* Y2OsPt3Si4 (P-4m2), +2.4% biaxial strain in the (001) plane: HISS+SOC computed energy gap 0.00 eV